Simulation summary

AlC₂V₅ [Immm, no. 71] | PET-OMat-S (machine-learned potential) | bulk modulus 194 GPa